Calculated properties

| Crystal | System | Theory | Remark | Result |
|---|---|---|---|---|
| Zn-doped GaAlAs<sub>2</sub> (P-4m2, 6.25% of Al sites substituted, 6.8×10²⁰ cm⁻³) | long-range-ordered alloy, regularly spaced neutral dopants, constrained to the pristine r2SCAN cell | r2SCAN meta-GGA | not checked against measurements | mean linear lattice strain if the cell were freed -0.025 %; lattice strain along c if the cell were freed 0.024 %; lattice strain perpendicular to c if the cell were freed -0.049 %; linear lattice strain per dopant density -0.36 Å³; theoretical change in the band gap from the dopants' lattice strain alone 0.001 eV |
| cubic ZnS (F-43m) with Cl on 1.56% of the S sites (4.0×10²⁰ cm⁻³) | periodic array of neutral dopants, at the undoped r2SCAN lattice | r2SCAN meta-GGA | not checked against measurements | mean linear lattice strain if the cell were freed 0.221 %; linear lattice strain per dopant density 5.53 Å³; theoretical change in the band gap from the dopants' lattice strain alone -0.031 eV |
| InAlP<sub>2</sub>:Ge (space group P-4m2) with Ge substituting 1.56% of P, [Ge_P] = 3.4×10²⁰ cm⁻³ | long-range-ordered alloy, regularly spaced neutral dopants, constrained to the pristine r2SCAN cell | r2SCAN meta-GGA | not checked against measurements | mean linear lattice strain if the cell were freed 0.081 %; lattice strain along c if the cell were freed 0.243 %; lattice strain perpendicular to c if the cell were freed -0.001 %; linear lattice strain per dopant density 2.37 Å³; theoretical change in the band gap from the dopants' lattice strain alone -0.004 eV |
| MgZnO2 (Pmc21) with Ce on 12.5% of the Mg sites (2.6×10²¹ cm⁻³) | ordered alloy, periodic array of neutral dopants, at the undoped r2SCAN lattice | r2SCAN meta-GGA | not checked against measurements | mean linear lattice strain if the cell were freed 1.583 %; lattice strain along a if the cell were freed 2.159 %; lattice strain along b if the cell were freed 1.264 %; lattice strain along c if the cell were freed 1.327 %; linear lattice strain per dopant density 5.98 Å³; theoretical change in the band gap from the dopants' lattice strain alone -0.134 eV |
| diamond (Fd-3m) with Sb on 3.12% of the C sites (5.5×10²¹ cm⁻³) | periodic array of neutral dopants, at the undoped r2SCAN lattice | r2SCAN meta-GGA | - | mean linear lattice strain if the cell were freed 3.464 %; linear lattice strain per dopant density 6.25 Å³ |
| P6_3mc ZnO with a substitutional Br_O concentration of 5.9×10²⁰ cm⁻³ (1.39% of O sites) | periodic charge-neutral doping, pristine r2SCAN lattice constants | r2SCAN meta-GGA | not checked against measurements | mean linear lattice strain if the cell were freed 0.370 %; lattice strain along c if the cell were freed 0.448 %; lattice strain perpendicular to c if the cell were freed 0.330 %; linear lattice strain per dopant density 6.29 Å³; theoretical change in the band gap from the dopants' lattice strain alone -0.018 eV |
| HfS<sub>2</sub> (P-3m1) with Nb replacing 4.17% of the Hf atoms, i.e. 6.2×10²⁰ Nb atoms per cm³ | bulk layered crystal, periodic array of neutral dopants, at the undoped r2SCAN+rVV10 lattice, site symmetry 2/m | r2SCAN+rVV10 | not checked against measurements; another form is close in energy, and other methods may prefer it | mean linear lattice strain if the cell were freed -0.123 %; lattice strain along c if the cell were freed -0.009 %; lattice strain perpendicular to c if the cell were freed -0.180 %; linear lattice strain per dopant density -1.98 Å³; theoretical change in the band gap from the dopants' lattice strain alone -0.013 eV |
| Ge:Mg (Fd-3m, [Mg] = 3.4×10²⁰ cm⁻³, 0.781% of Ge sites) | periodic charge-neutral doping, pristine r2SCAN lattice constants | r2SCAN meta-GGA | - | mean linear lattice strain if the cell were freed 0.111 %; linear lattice strain per dopant density 3.26 Å³ |